DFT (r2SCAN) predicts that Ba2CaSn2 (No. 12) has an elastic constant (C46) of 0.0 GPa.

r2SCAN+rVV10 predicts that Ba3ScUS6 (No. 167) has a mean Bader basin volume (Ba) of 26.4 Å³, a mean Bader basin volume (Sc) of 10.1 Å³, a mean Bader basin volume (U) of 23.1 Å³ and a mean Bader basin volume (S) of 30.3 Å³.

DFT (r2SCAN) predicts that ordered YZnGe0.5Si0.5 (No. 59) has a mean Bader charge (Y) of 1.67 e, a mean Bader charge (Zn) of -0.51 e, a mean Bader charge (Ge) of -1.24 e and a mean Bader charge (Si) of -1.09 e.

r2SCAN+rVV10 shifted to the HSE06 gap predicts that Rb3Ce2TmS6 (No. 12) has a refractive index at 589 nm (perpendicular to the ab plane) of 1.99, a refractive index at 589 nm (along b) of 2.08 and a refractive index at 589 nm (along a) of 2.08.